Simulation summary

Task: estimate the HSE06 result for P migration along O–Ge–O (Ge substituting for Si⁴⁺) in amorphous SiO2 (model D, site 1, Si–O–Si angles 112° and 124°).
Answer: formation energy relative to the atom in crystalline Si 1.83 eV and migration barrier 1.38 eV

Task: estimate the PET-MAD (a learned potential) result for S migration along the Sn–Se–Ge path at the Si(111)/SiO2 interface, with Sn, Se and Ge replacing Si¹⁺, O and Si⁴⁺, respectively (model C, across 20, Si–O–Si angle 135°).
Answer: energy change in the hop 0.0634 eV and migration barrier 1.03 eV

Task: estimate the PET-MAD (a learned potential) result for O hopping along Ge(for Si³⁺)-CH2(for O)-Si⁴⁺ in amorphous SiO2 with an oxygen vacancy (across 38: Si-O-Si 148°).
Answer: energy change in the hop -0.363 eV and migration barrier 1.40 eV

Q: What does a tunnelling model on HSE06 + SOC give for Sb for Si in the film (site 1, with 2 Ti and 4 Si as neighbours) at a contact of amorphous Ti0.50Si0.50 on Si, wide sample 4?
A: The log10 of the contact resistivity in Ω cm² is -9.18.

Q: What does r²SCAN (our DFT code) give for oxygen on Pt(111)?
A: The O adsorption energy at 1/4 ML is -1.36 eV, the O adsorption energy from 1/4 to 1/2 ML is -0.753 eV, the O adsorption energy from 1/2 to 1 ML is 0.381 eV, the change in work function at 1/4 ML is 0.15 eV and the upright O vibration at 1/4 ML is 464 cm⁻¹.

Task: estimate the r²SCAN (VASP, relaxed) result for S for Si in the film (site 2, with 5 Ti, 2 Ge and 1 Si as neighbours) at a contact of amorphous Ti0.50(Si,Ge)0.50 on Si0.5Ge0.5, sample 22.
Answer: segregation energy from the bulk -3.01 eV, shift of the electron barrier 0.0667 eV and volume added by the dopant -1.19 Å³

Q: What does HSE06 (VASP, on relaxed structures, arrangements: 3) give for Sn hopping along Ge(for Si⁴⁺)-O-Sn(for Si⁴⁺) in amorphous SiO2, model A (across 18: Si-O-Si 132°)?
A: The formation energy relative to the atom in crystalline Si is 0.82 eV and the energy change in the hop is -1.03 eV.

Task: estimate the HSE06 (VASP, on a learned potential's structure, smearing ev: 0.1) result for boron migration via Si³⁺–Si³⁺–O in Si(001)/SiO2 interface model B (entry 68, d(Si–Si) = 2.26 Å, ∠Si–O–Si = 167°).
Answer: energy change in the hop -2.45 eV and migration barrier 0 eV

Q: What does r²SCAN (our DFT code, four layers) give for oxygen on Pb(111) at +3% strain?
A: The O adsorption energy at 1/4 ML is -1.50 eV, the O adsorption energy from 1/4 to 1/2 ML is -1.56 eV, the O adsorption energy from 1/2 to 1 ML is -1.56 eV and the upright O vibration at 1/4 ML is 245 cm⁻¹.

Task: estimate the PET-MAD (a learned potential, unrelaxed) result for Se_i in the a-Ti0.50(Si,Ge)0.50 layer of a contact to Si0.5Ge0.5 (site 1, coordination 2 Ti + 3 Ge + 2 Si, sample 21).
Answer: segregation energy from the bulk -0.417 eV

Task: estimate the OrbMol (a learned potential, on PBE0 structures) result for the insertion reaction of AlCl with the H3Si–SH σ bond.
Answer: binding energy of the complex 19.41 kJ/mol, insertion barrier 88.00 kJ/mol and reaction energy -116.06 kJ/mol

Task: estimate the PET-OMATPES (a learned potential) result for the F-doped Co Σ11(113) grain boundary (interstitial site 1, 2-fold cell).
Answer: segregation energy per defect -0.701 eV, boundary energy 0.0450 J/m² and excess volume 0.539 Å

Task: estimate the BEEF-vdW (Quantum ESPRESSO, free layers: 2, k points: 12, layers: 4) result for chemisorbed oxygen on Pd(111) with -4% lattice strain.
Answer: O adsorption energy at 1/4 ML -0.926 eV and change in work function at 1/4 ML 0.61 eV

Q: What does LDA (CP2K, on a learned potential's structure) give for the second variant of the Σ19(116) boundary in molybdenum with the atom at the large-volume site removed from a 2-fold cell?
A: The specific resistance is 0.8912 fΩ m².

Task: estimate the PET-MAD (a learned potential) result for a Σ = 19 (331) boundary in copper with one oxygen atom in each of interstices 1 and 2.
Answer: segregation energy per defect -0.94 eV, boundary energy -1.25 J/m² and excess volume 1.24 Å

Task: estimate the PET-MAD (a learned potential) result for the C-doped Ru (10-13) grain boundary (dopant at interstitial position 1, cell enlarged 3-fold).
Answer: segregation energy per defect -1.21 eV and excess volume 0.169 Å

Q: What does LDA (VASP, on a learned potential's structure) give for a Σ3 (110) twist boundary in copper with interstitial carbon at position 1?
A: The segregation energy per defect is -0.695 eV and the boundary energy is 0.454 J/m².

Q: What does HSE06 (VASP, on relaxed structures, arrangements: 3) give for As making the Si(0)-Si(+3)-O diffusion jump at the (001)-oriented Si/SiO2 boundary subjected to -1.2% strain (structural model A, entry no. 2: 2.33 Å Si-Si bond, 124° Si-O-Si angle)?
A: The formation energy relative to the atom in crystalline Si is 1.93 eV and the energy change in the hop is 2.01 eV.

Task: estimate the LDA (SIESTA, on a learned potential's structure, single-ζ) result for a (20-23) GB in Ru with S substituting for Ru at the site of small Voronoi volume.
Answer: specific resistance 0.6922 fΩ m²

Q: What does PET-MAD (a learned potential) give for a Σ9(221) boundary in molybdenum with sulfur substituted at the large-volume site and a host vacancy at the small-volume site?
A: The segregation energy per defect is -2.38 eV and the excess volume is 0.524 Å.

Task: estimate the kinetic Monte Carlo on BEEF-vdW (Quantum ESPRESSO, lattice side: 18, runs: 4) result for O/W(110) after exposure to 30 L of O2 at 600 K.
Answer: oxygen coverage 0.79 ML

Q: What does the mean of r²SCAN and BEEF-vdW give for chemisorbed oxygen on Ag(111) with -2% lattice strain?
A: The O adsorption energy at 1/4 ML is -0.241 eV, the O adsorption energy from 1/4 to 1/2 ML is 0.713 eV, the O adsorption energy from 1/2 to 1 ML is 1.69 eV, the change in work function at 1/4 ML is 1.36 eV, the upright O vibration at 1/4 ML is 386 cm⁻¹ and the energy of swapping the top two layers under oxygen is 0.00 eV/atom.

Q: What does PET-MAD (a learned potential) give for C hopping along NH(for O)-Sn(for Si⁴⁺)-NH(for O) at a Si(001)/SiO2 interface, model A (around 4: Si-O-Si 126° and 162°) at -3.0% strain?
A: The energy change in the hop is 1.41 eV and the migration barrier is 2.81 eV.

Q: What does r²SCAN give for substitutional P on Si site 1 (1 Ge and 3 Si neighbors) in layer 5 of the a-Ti0.62(Si,Ge)0.38/Si0.5Ge0.5 interface (sample 3)?
A: The volume added by the dopant is -1.92 Å³, the energy left once the dopant is taken out is 0.00020 eV and the volume change left once the dopant is taken out, in size is 0.0081 Å³.

Q: What does LDA (SIESTA, on a learned potential's structure, single-ζ) give for the Σ5(310) boundary of cobalt with its compressed atomic site left vacant?
A: The specific resistance is 0.6206 fΩ m².

Task: estimate the HSE06 (VASP) result for the O2/Ni(111) system at 1/2 ML O precoverage.
Answer: O2 dissociation barrier 2.8 eV, O2 dissociative adsorption energy 0.658 eV and work function before O2 arrives 6.93 eV

Task: estimate the r²SCAN (VASP, relaxed, k points: 6) result for As for Si in plane 3 (site 1, with 4 Si as neighbours) at a contact of amorphous Co0.50Si0.50 on Si, sample 2.
Answer: segregation energy from the bulk -0.809 eV, shift of the electron barrier -0.572 eV and volume added by the dopant 1.97 Å³

Task: estimate the PET-MAD (a learned potential) result for the O/Pt(1 ML)/Ag/Pt(111) system subjected to +3% strain.
Answer: O adsorption energy at 1/4 ML -2.49 eV, O adsorption energy from 1/4 to 1/2 ML -1.54 eV, O adsorption energy from 1/2 to 1 ML -0.164 eV and upright O vibration at 1/4 ML 392 cm⁻¹

Q: What does kinetic Monte Carlo on BEEF-vdW (VASP) give for O/Rh(111) after exposure to 10 L of O2 at 450 K?
A: The oxygen coverage is 0.42 ML.

Task: estimate the PET-MAD (a learned potential) result for a Σ9(221) grain boundary in Ir with its roomy atom taken out.
Answer: segregation energy per defect -1.29 eV, boundary energy 1.40 J/m² and excess volume 0.401 Å

Q: What does r²SCAN (CP2K, relaxed) give for Si hopping along Si⁴⁺-O-Si⁴⁺ in amorphous SiO2 with an oxygen vacancy (across 27: Si-O-Si 132°)?
A: The formation energy relative to the atom in crystalline Si is 2.17 eV and the energy change in the hop is -0.181 eV.

Task: estimate the r²SCAN (VASP) result for chemisorbed oxygen on Cu(111) with +8% lattice strain.
Answer: O adsorption energy at 1/4 ML -1.96 eV, O adsorption energy from 1/4 to 1/2 ML -1.03 eV, O adsorption energy from 1/2 to 1 ML 0.276 eV, change in work function at 1/4 ML 0.71 eV and upright O vibration at 1/4 ML 405 cm⁻¹